Simulation summary

Within r²SCAN+rVV10, a surface O atom (bonded to 2 H and Zn; donating an H bond to F, donating an H bond to O; 0.5 Å above the adsorbate-free surface's top heavy atom) beside intact adsorbed MoF6 on hydroxyl-covered wurtzite-type ZnO(0001) bearing 5.6 bridge-bonded OH groups per square nanometer (areal coverage of 0.92 per square nanometer) (remark: the slab has an unscreened polarization field; partly dissociated, with a bond stretched by over 18%; a bond of the surface opens) is found to have a shortest O–H bond length of 0.98 angstrom, a longest O–H bond length of 0.99 angstrom, a bond length d(O-Zn) of 2.01 angstrom, a H···F hydrogen-bond length (as donor) of 1.69 angstrom and a H···O hydrogen-bond length (as donor) of 1.71 angstrom. A surface O atom (bonded to 2 H and Ga; donating 2 H bonds to O; 0.5 Å below the adsorbate-free surface's top heavy atom) beside the adsorbed product of the step O-GaMe2* → O-Ga(CH2)* + CH4 (earlier: GaMe3 binds at O-H and loses Me as CH4) on hydroxylated β-Ga₂O₃(010) at a terminal OH coverage of 5.8 nm⁻² and a bridging OH coverage of 5.8 nm⁻² (areal coverage of 0.73 per square nanometer) was studied in r²SCAN+rVV10 (remark: the product may have lower forms), where its shortest O–H bond length equals 0.98 angstrom, its longest O–H bond length equals 1.00 angstrom, its bond length d(O-Ga) equals 2.11 angstrom and its H-to-acceptor separation in the shortest hydrogen bond donated to oxygen equals 1.65 angstrom.